Computed values

incoming O atom adsorbed on Ir(111) with 2.9 CH₂CHCH₂ per nm² already on the surface, 1.03 nm² cell | rev-vdW-DF2 | shortest adsorbate-to-substrate O–Ir bond distance 2.07 Å